Simulation summary

We ran r2SCAN with semicore states on an O atom (bonded to 1 Ga and 2 Zn at 1.83 to 1.96 Å) in amorphous form of InGaZnO4 (sample 2, generated by quenching, no defect introduced) (remark: such values missed their lab check; a learned potential made the glass) and found that its electric quadrupole coupling constant C_Q of the O-17 nucleus is 5.10 MHz.